Calculated properties

RPBE run on sigma-5 (310)[001] symmetric tilt grain boundary in fcc Cu with Zr impurity, solute coverage of one atom per 0.81 nm² (remark: only its sign in r2SCAN was checked against measurements) finished: free-surface minus interface segregation energy per solute atom (Rice-Wang, negative = embrittling), with the most stable site on either fracture surface = 1.19 eV
RPBE run on fluorine at the coincidence-lattice interface between Rh(111) and the N-terminated (000-1) face of wurtzite-structure AlN, area per solute 0.75 nm², supercell with 4:3 surface cells, rotation angle 30°, in-plane strains in AlN of -0.1% and -0.1% (remark: the same calculation in r2SCAN missed its lab check; an idealized interface, with no sites tried inside the AlN; a lower, rearranged form isn't counted; a lower, rearranged form on a fracture surface isn't counted) finished: ΔW_sep per solute atom (Rice-Wang), solute on the Rh fracture surface, negative for embrittlement = -1.96 eV